r2SCAN meta-GGA gives monoclinic Sc2PdSi (P21/m) a bulk modulus of 103 GPa.
r2SCAN meta-GGA gives tetragonal Ta2Nb5Sn (I4/mmm) a bulk modulus of 175 GPa.
r2SCAN meta-GGA gives tetragonal La2Au4GeSi3 (P-4m2) a bulk modulus of 113 GPa.
r2SCAN meta-GGA gives Remeika phase Ca3Co4Sn13 a bulk modulus of 76 GPa.
r2SCAN meta-GGA predicts that orthorhombic Fe4NiAl5 (Pmmm) has a bulk modulus of 118 GPa.
r2SCAN meta-GGA gives HfTa2N (P4/nmm) a bulk modulus of 225 GPa.
r2SCAN+rVV10 gives hexagonal TlCu(CO3)(OH) (P63/m) a bulk modulus of 33 GPa.
r2SCAN meta-GGA predicts that cubic MgPdSn (F-43m) has a bulk modulus of 87 GPa.
r2SCAN+U predicts that Sr4FeSbO8 (Cmmm) has a bulk modulus of 123 GPa.
r2SCAN meta-GGA gives La7In (Fm-3m) a bulk modulus of 29 GPa.
r2SCAN meta-GGA predicts that tetragonal MgTi2FeIr2Ga2 (P-4m2) has a bulk modulus of 170 GPa.
r2SCAN meta-GGA gives tetragonal ScZr2Ga2 (P4/mbm) a bulk modulus of 106 GPa.
r2SCAN+rVV10 gives orthorhombic La4SbTe3 (Cmmm) a bulk modulus of 60 GPa.
r2SCAN meta-GGA gives rhombohedral Sr2LaIrO6 (R-3) a bulk modulus of 130 GPa.
r2SCAN+rVV10 gives cubic Bi5S8 (F-43m) a bulk modulus of 36 GPa.
r2SCAN meta-GGA predicts that orthorhombic ordered Ta0.5Nb0.5Pt (Cmmm) has a bulk modulus of 258 GPa.
r2SCAN+U gives orthorhombic TbMn2O5 (Pbam) a bulk modulus of 178 GPa.
r2SCAN meta-GGA gives K2U3O8(TeO3)2 (P-1) a bulk modulus of 34 GPa.
r2SCAN meta-GGA gives orthorhombic Cu2SnSeS2 (Cmc21) a bulk modulus of 69 GPa.
r2SCAN meta-GGA gives Sr3TiIrO7 (I4mm) a bulk modulus of 158 GPa.
r2SCAN+rVV10 predicts that orthorhombic HgBiAs (Cmcm) has a bulk modulus of 42 GPa.
r2SCAN meta-GGA predicts that tetragonal ScAl3 (scandium trialuminide) (I4/mmm) has a bulk modulus of 91 GPa. In the lab, ScAl3 (L1_2, Pm-3m) shows a bulk modulus of 99 GPa (298 K).
r2SCAN meta-GGA gives Ba7H12Br2 (P-6) a bulk modulus of 32 GPa.
r2SCAN meta-GGA predicts that monoclinic Hf3Ni7Si4 (C2/m) has a bulk modulus of 195 GPa.
r2SCAN meta-GGA predicts that orthorhombic Ti4RuIr3 (Fmmm) has a bulk modulus of 238 GPa.
r2SCAN+U predicts that orthorhombic Mn7SbO8(AsO4) (Imma) has a bulk modulus of 135 GPa.
r2SCAN meta-GGA gives tetragonal MgGeP2 (magnesium germanium phosphide) (P-4m2) a bulk modulus of 72 GPa.
r2SCAN meta-GGA gives tetragonal CeCo2P2 (I4/mmm) a bulk modulus of 138 GPa.
r2SCAN meta-GGA predicts that orthorhombic Nb4RhIr3 (Pmmm) has a bulk modulus of 265 GPa.
r2SCAN+rVV10 predicts that monoclinic Ta2PtSe4S2 (C2/m) has a bulk modulus of 46 GPa.
r2SCAN+rVV10 gives C8H12Cu2O8P2 (P21/c) a bulk modulus of 32 GPa.
r2SCAN+rVV10 predicts that monoclinic C8H12Li2N2O13 (P21/m) has a bulk modulus of 30 GPa.